Computed values

amorphous TiO2 film surface with an areal OH density of 4.1/nm², tetrakis(dimethylamido)hafnium adsorbed on a full inhibitor layer of (dimethylamino)trimethylsilane (bound by SiMe3(NMe2) + H* → SiC3H9* + C2H7N; 3.4 per nm²), 1.46 nm² supercell; transition-state theory on optB88-vdW//r2SCAN+rVV10 (remark: not checked against measurements; one patch of a glass that a learned potential made; with estimated vibrations); log10 of the rate constant for non-dissociative desorption in s⁻¹ at 150 °C: 9.8; log10 of the rate constant for non-dissociative desorption in s⁻¹ at 250 °C: 11.6; log10 of the rate constant for non-dissociative desorption in s⁻¹ at 350 °C: 12.8
amorphous SiO2 with 4.1 OH per nm², bis(2,4-dimethylpentadienyl)ruthenium adsorbed on a full inhibitor layer of bis(dimethylamino)dimethylsilane (bound by SiMe2(NMe2)2 + H* → SiC4H12N* + C2H7N; 2.1 per nm²), less one molecule per cell,, 1.45 nm² cell; transition-state theory on rev-vdW-DF2//r2SCAN+rVV10 (remark: not checked against measurements; one patch of a glass that a learned potential made; the reference layer relaxed to a lower form; the slab has a lower form; with estimated vibrations); log10 of the rate constant for non-dissociative desorption in s⁻¹ at 150 °C: 11.8
AlN(0001) with every outermost Al atom capped, 75% by NH2 and 25% by NH3, tetrakis(dimethylamido)hafnium adsorbed, 1.00 nm² supercell; transition-state theory on ωB97M-V//r2SCAN+rVV10 (remark: not checked against measurements; the polar slab has an unscreened field); log10 of the rate constant for non-dissociative desorption in s⁻¹ at 150 °C: 10.6; log10 of the rate constant for non-dissociative desorption in s⁻¹ at 250 °C: 12.4
amorphous InGaZnO4 film surface with an areal OH density of 6.9/nm², HfCl4 adsorbed on a full inhibitor layer of aniline (bound by aniline + OH* → C6H6N* + H2O; 4.3 per nm²), 1.16 nm² supercell; transition-state theory on rev-vdW-DF2//r2SCAN+rVV10 (remark: not checked against measurements; one patch of a glass that a learned potential made; the slab has a lower form; with estimated vibrations); log10 of the rate constant for non-dissociative desorption in s⁻¹ at 150 °C: 12.6
non-crystalline Si3N4 with 4.3 surface NH2 and 4.3 surface NH per square nanometer, tricarbonyl(trimethylenemethane)ruthenium adsorbed on a full inhibitor layer of benzoic acid (bound by PhCOOH + NH2* → C7H5O2* + NH3; 4.3 per nm²), 1.16 nm² supercell; transition-state theory on optB88-vdW//r2SCAN+rVV10 (remark: not checked against measurements; one patch of a glass that a learned potential made; the slab has a lower form; with estimated vibrations); log10 of the rate constant for non-dissociative desorption in s⁻¹ at 150 °C: 10.8; log10 of the rate constant for non-dissociative desorption in s⁻¹ at 250 °C: 12.1; log10 of the rate constant for non-dissociative desorption in s⁻¹ at 350 °C: 13.0
Ge(100)-(2×1) with two H per dimer, one on each dimer atom, PH3 adsorbed, 1.28 nm² supercell; transition-state theory on r2SCAN+rVV10 (remark: not checked against measurements); log10 of the rate constant for non-dissociative desorption in s⁻¹ at 150 °C: 12.9
bare W(110) slab, tricarbonyl(cycloheptatriene)molybdenum adsorbed on a full inhibitor layer of acetic acid (bound by AcOH → C2H3O2* + ½ H2; 7.4 per nm²), 1.48 nm² supercell; transition-state theory on rev-vdW-DF2//r2SCAN+rVV10 (remark: not checked against measurements; with estimated vibrations); log10 of the rate constant for non-dissociative desorption in s⁻¹ at 150 °C: 12.5
Si(100)-(2×1) with two Cl per dimer, one on each dimer atom, Si2H6 adsorbed, 1.18 nm² supercell; transition-state theory on optB88-vdW//r2SCAN+rVV10 (remark: not checked against measurements; a lower, reacted state exists); log10 of the rate constant for non-dissociative desorption in s⁻¹ at 150 °C: 12.2; log10 of the rate constant for non-dissociative desorption in s⁻¹ at 250 °C: 12.7; log10 of the rate constant for non-dissociative desorption in s⁻¹ at 350 °C: 13.0
bare Ru(0001) slab, bis(ethylcyclopentadienyl)ruthenium adsorbed on a full inhibitor layer of diethyl disulfide (bound by Et2S2 → 2 C2H5S*; 2.5 per nm²), 1.57 nm² supercell; transition-state theory on r2SCAN+rVV10 (remark: not checked against measurements; with estimated vibrations); log10 of the rate constant for non-dissociative desorption in s⁻¹ at 150 °C: 12.3
pristine TiN(100), tetrakis(dimethylamido)zirconium adsorbed on a full inhibitor layer of bis(dimethylamino)dimethylsilane (bound by SiMe2(NMe2)2 → SiC4H12N* + C2H6N*; 1.1 per nm²), 1.78 nm² supercell; transition-state theory on rev-vdW-DF2//r2SCAN+rVV10 (remark: not checked against measurements; with estimated vibrations); log10 of the rate constant for non-dissociative desorption in s⁻¹ at 150 °C: 12.0
amorphous Al2O3 film surface with an areal OH density of 7.2/nm², Mo(CO)6 adsorbed on a full inhibitor layer of 2,2,6,6-tetramethyl-3,5-heptanedione (enol) (bound by Hthd + OH* → C11H19O2* + H2O; 1.8 per nm²), 1.11 nm² supercell; transition-state theory on optB88-vdW//r2SCAN+rVV10 (remark: not checked against measurements; one patch of a glass that a learned potential made; the slab has a lower form; with estimated vibrations); log10 of the rate constant for non-dissociative desorption in s⁻¹ at 150 °C: 11.3; log10 of the rate constant for non-dissociative desorption in s⁻¹ at 250 °C: 12.3; log10 of the rate constant for non-dissociative desorption in s⁻¹ at 350 °C: 12.9
bare Mo(110) slab, (diisopropylamino)silane adsorbed on a full inhibitor layer of butanethiol (bound by BuSH → C4H9S* + ½ H2; 5.9 per nm²), less one molecule per cell,, 1.54 nm² supercell; transition-state theory on optB88-vdW//r2SCAN+rVV10 (remark: not checked against measurements; with estimated vibrations); log10 of the rate constant for non-dissociative desorption in s⁻¹ at 150 °C: 11.2; log10 of the rate constant for non-dissociative desorption in s⁻¹ at 250 °C: 12.4